First-principles data

Task: estimate the MACE-MPA-0 (machine-learned potential) result for trigonal ScHf3C2S2 (P3m1, trigonal).
Answer: ΔEf -1.4 eV per atom

Task: estimate the HSE06 result for SbAl4PAs4 (Imm2) (at 4 GPa).
Answer: density of states within about 0.2 eV of the Fermi energy 0.151 states/eV per atom

Task: estimate the SevenNet-0 (machine-learned potential) result for tetragonal NpF4 (neptunium tetrafluoride) (I41/amd, tetragonal) (remark: doubtful: it relaxed to a cell whose proportions differ from the given one's by over 8%).
Answer: C44 7.24 GPa, ν_VRH 0.338, speed of sound (longitudinal, polycrystalline) 2.730 km s⁻¹, aggregate shear-wave velocity VS 1.350 km s⁻¹ and elastic Debye temperature θD 181.8 K

Q: What does r²SCAN give for orthorhombic GaAl4As4Sb (Imm2, orthorhombic) (-1.5% biaxial strain in the (001) plane)?
A: The atomic volume is 24 A^3/atom.

Task: estimate the PBEsol result for rhombohedral Mn2CrSnS6 (R3, rhombohedral).
Answer: total magnetic moment per atom 1.0 μ_B/atom

Task: estimate the SG4 result for rhombohedral MgZn3SeTe3 (R3m, rhombohedral) (on the lattice of MgCd3SeTe3).
Answer: conduction-band effective mass 0.07 m_0

Q: What does rev-vdW-DF2 give for rhombohedral Ca2SnI6 (R-3m, rhombohedral)?
A: The ΔEf is -1.6 eV per atom.

Q: What does r²SCAN give for monoclinic TaPt2S4Te2 (C2/m, monoclinic) (+4.5% biaxial strain in the (001) plane)?
A: The atomic volume is 25 A^3/atom.

Q: What does PBEsol give for La3CuSnS7 (P63)?
A: The bulk modulus K is 63 GPa.

Q: What does EAM (force field) give for cubic MoFe4Au (F-43m, cubic) (-1% biaxial strain in the (001) plane)?
A: The atomic volume is 13 A^3/atom.

Q: What does PBEsol give for cubic Laves phase lanthanum dialuminide?
A: The volumetric mass density is 4.892 g/cm³, the avg. NN distance rNN is 3.014 Å, the length of lattice vector a is 8.061 Å and the ⟨d⟩ from the La site to its 16 NNs is 3.379 Å.
In the lab, LaAl2 (Fd-3m) shows a density of 4.74 g/cm³ (X-ray density) and a = 8.18 Å (C15 (Cu2Mg type), diffraction).

Task: estimate the PBEsol result for hexagonal BaPt3Cu2 (P6/mmm, hexagonal) (-2.4% uniaxial strain along [0001]).
Answer: atomic volume 17 A^3/atom

Task: estimate the SevenNet-l3i5 (machine-learned potential) result for tetragonal CoNi2Ga (P4/mmm, tetragonal) (-3% biaxial strain in the (001) plane).
Answer: strain energy per atom 13.74 meV/atom and average in-plane normal stress (+ tensile, − compressive) -6.900 GPa

Q: What does WC give for Mn3Fe2Co2 (Fmmm)?
A: The density of states within about 0.2 eV of the Fermi energy is 1.491 states/eV per atom, the spin polarisation in the vicinity of the Fermi level is 10.93 % and the largest local magnetic moment (spin contribution) is 2.701 Bohr magnetons.

Task: estimate the HSE12s result for Cs2FeF6 (P-3m1) (spins alternating (10-11) planes).
Answer: largest local magnetic moment (spin contribution) 3.765 Bohr magnetons

Task: estimate the PBEsol result for Sr2LuBiO6 (C2/m) (+0.8% biaxial strain in the (010) plane) (remark: doubtful).
Answer: conduction-band effective mass 0.47 m_0

Q: What does HSE06 give for tetragonal NiAl7 (I4/mmm, tetragonal)?
A: The atomic volume is 15 A^3/atom.

Q: What does HSE06 give for cubic Cs2NaCoC6N6 (Fm-3m, cubic) (+3.6% biaxial strain in the (001) plane, other dimensions held)?
A: The theoretical minimum direct energy gap is 6.748 eV, the strain energy per atom is 7.437 meV/atom and the average in-plane normal stress (+ tensile, − compressive) is 1.488 GPa.

Q: What does r²SCAN give for orthorhombic TiVNiSi3 (Amm2, orthorhombic) (on the lattice of TiNbNiSi3)?
A: The density of states within about 0.2 eV of the Fermi energy is 0.635 states/eV per atom.

Q: What does r²SCAN give for rhombohedral LaFCl2 (R3m, rhombohedral) (at 8 GPa)?
A: The theoretical VBM–CBM gap is 4.4 eV.

Q: What does HSE06 give for triclinic Sn2GeTeSe3 (P1, triclinic)?
A: The density of states within about 0.4 eV of the Fermi energy is 0.291 states/eV per atom.

Task: estimate the HSE06 result for tetragonal NaGaS2 (I-42d, tetragonal).
Answer: atomic volume 23 A^3/atom

Task: estimate the HSE06 result for SrAg2 (P6/mmm).
Answer: theoretical VBM–CBM gap 0.0 eV

Q: What does r²SCAN50 give for Cd2ZnSSe2 (Cmc21) (-2.4% uniaxial strain along [100])?
A: The theoretical minimum direct energy gap is 4.424 eV.